Zr2Se5S in Pm, carriers: electrons
functional: HSE06 with spin-orbit coupling where it matters, over all directions
electron band mass: 0.34 m_0

CdZnInOF5 in Cmm2
functional: r²SCAN+rVV10, without spin-orbit coupling, over all directions
electron band mass: 0.39 m_0

vanadia in Pmmn
functional: r²SCAN, without spin-orbit coupling, over all directions
electron band mass: 3.71 m_0

neodymium(III) hydroxide in P6<sub>3</sub>/m
functional: HSE06 with spin-orbit coupling where it matters
remark: without spin-orbit coupling
electron band mass: 0.59 m_0

Zn<sub>5</sub>BeSe<sub>4</sub>Br<sub>4</sub> in P-42m
functional: DFT-r2SCAN
electron band mass: 0.28 m_0

Na<sub>2</sub>SnS<sub>3</sub> in C2/m
functional: r²SCAN+rVV10, without spin-orbit coupling, over all directions
electron band mass: 0.94 m_0

TlSbSe2 in C2/c, carriers: both
functional: HSE06 with spin-orbit coupling where it matters, over all directions
electron band mass: 0.32 m_0

α-strontium bromide
functional: r²SCAN, without spin-orbit coupling, over all directions
electron band mass: 0.33 m_0

AlSi<sub>2</sub>C<sub>2</sub>N in P3m1
functional: HSE06 with spin-orbit coupling where it matters, over all directions
electron band mass: 0.35 m_0

ZnGa<sub>3</sub>ON<sub>3</sub> in P3m1
functional: HSE06 with spin-orbit coupling where it matters, over all directions
electron band mass: 0.22 m_0

Tl2NiGeO6 in P21/c
functional: r²SCAN+U, without spin-orbit coupling, over all directions
electron band mass: 0.20 m_0

Ag2BeSiO4 in C2221
functional: HSE06 with spin-orbit coupling where it matters
electron band mass: 0.47 m_0

KTl<sub>5</sub>O<sub>3</sub> in P31m
functional: HSE06 with spin-orbit coupling where it matters
electron band mass: 0.26 m_0

Zn<sub>4</sub>In<sub>2</sub>As<sub>3</sub>I<sub>5</sub> in Pmm2
functional: r²SCAN, without spin-orbit coupling
electron band mass: 0.15 m_0

SiBAs in Imm2
functional: HSE06 with spin-orbit coupling where it matters, over all directions
electron band mass: 0.30 m_0

AgPbF<sub>3</sub> in Pnma, carriers: both
functional: HSE06 with spin-orbit coupling where it matters
electron band mass: 0.72 m_0

AlSi<sub>3</sub>C<sub>3</sub>N in R3m
functional: HSE06 with spin-orbit coupling where it matters, over all directions
electron band mass: 0.31 m_0

HfSeS in P3m1
functional: HSE06 with spin-orbit coupling where it matters, over all directions
electron band mass: 0.59 m_0

2H-tungsten diselenide in P6<sub>3</sub>/mmc
functional: HSE06 with spin-orbit coupling where it matters, over all directions
electron band mass: 0.49 m_0

IrSiSe in P2<sub>1</sub>/c, carriers: electrons
functional: HSE06 with spin-orbit coupling where it matters, over all directions
electron band mass: 0.54 m_0

TlBa2NbO6 in R-3, carriers: electrons
functional: HSE06 with spin-orbit coupling where it matters, over all directions
electron band mass: 0.36 m_0

Ca<sub>16</sub>Zr<sub>6</sub>TiSn<sub>9</sub>N<sub>32</sub> in C2/m, carriers: electrons
functional: HSE06 with spin-orbit coupling where it matters, over all directions
electron band mass: 0.46 m_0

BeGaNS in P3m1
functional: HSE06 with spin-orbit coupling where it matters, over all directions
electron band mass: 0.39 m_0

Ba3Sn2O5S2 in P4/mmm
functional: r²SCAN+rVV10, without spin-orbit coupling, over all directions
electron band mass: 0.25 m_0